{"compound": "Hg3Cd5Te8", "space_group": "Cm, monoclinic", "system": "Zn-on-Hg substitution (site 1 of 3), 1-in-6 replacement", "method": "HSE06", "calculated widest gap in the density of states around E_F [eV]": 0.866, "calculated highest occupied to lowest unoccupied eigenvalue gap [eV]": 0.866}
{"compound": "Bi2S3O12", "space_group": "C2/c, monoclinic", "system": "Zn-on-Bi substitution, 1-in-4 replacement", "method": "HSE06", "calculated widest gap in the density of states around E_F [eV]": 4.535, "calculated highest occupied to lowest unoccupied eigenvalue gap [eV]": 1.383, "net μ_spin per cell [Bohr magnetons]": 1, "largest single-site spin moment (m_max) [Bohr magnetons]": 0.560}
{"compound": "wurtzite AlAs", "method": "rSCAN", "calculated widest gap in the density of states around E_F [eV]": 2.102, "calculated highest occupied to lowest unoccupied eigenvalue gap [eV]": 2.102, "experiment": "AlAs (zinc blende, F-43m): band gap 2.2 eV (300 K)"}
{"compound": "BaPbHf2O6", "space_group": "Amm2", "system": "neutral Pb vacancy, 40-atom cell", "method": "HSE06", "calculated widest gap in the density of states around E_F [eV]": 5.320, "calculated highest occupied to lowest unoccupied eigenvalue gap [eV]": 0.000}